When an In dangling bond (backed by two P and one O) with Si in place of the In near the interface of Al2O3 on In-terminated InP(001) (site in InP, distance to interface 2 = 0.3 Å, lower (001) face terminated by cations, next to Al$_2$O$_3$) is calculated with HSE (remark: one site in one model; this method missed its lab check), the isotropic Si-29 hyperfine coupling constant of the atom with the largest spin density, charge state -1 is -228.9 MHz.
When RuCl4 + HI → RuCl3I + HCl (gas-phase protonolysis) is calculated with ωB97X-D3(BJ) (remark: a ground state's spin is unsure), the length of the newly formed Ru–I bond in the first product is 2.47 angstrom, the Ru–I Mayer bond order in the first product (new bond) is 1.24 and the net atomic charge of Ru in the first product by Hirshfeld partitioning is 0.44 e.
We ran HSE on Se on the O site (Se$_{\mathrm{O}}$) in m-zirconium oxide (3-coordinate O site, mean O–Zr bond length 2.09 Å, spin-only moments 1 μB (charge +1) and 0 μB (charge 0)) (remark: it has rearranged away from the named sites; one charge is never the lowest (negative U); the host also self-traps holes; such barriers missed their lab check, and real ones can be far lower) and found that its non-radiative hole-capture barrier by Marcus theory, starting from charge state 0 is 0.18 eV.
We ran PBEsol on HSE06 geometries on interstitial H (charge -1; 1.4 Å into the amorphous SiO2 from the interface; nearest its centre are H at 0.0 Å, Al at 1.6 Å and O at 2.3 Å) in a stack of bilayer of a-Al$_2$O$_3$ on top of a-SiO$_2$ (remark: atoms' shifts narrowly missed their lab check; one small model of the interface) and found that its defect-induced initial-state Al 2p core-level shift for one atom 1.6 Å from the defect center is -1.42 eV, its defect-induced initial-state O 1s core-level shift for one atom 2.3 Å from the defect center is -0.46 eV, its defect-induced initial-state O 1s core-level shift for one atom 2.5 Å from the defect center is -0.81 eV, its defect-induced initial-state O 1s core-level shift for one atom 2.7 Å from the defect center is -0.87 eV, its defect-induced O 1s core-level binding energy shift (initial-state approximation, single atom at 2.8 Å from the defect centre, lower-valued of 2 groups there) is -0.79 eV and its defect-induced initial-state O 1s binding-energy shift for one atom 2.8 Å from the defect center (higher-valued of 2 site types at that distance) is -0.50 eV.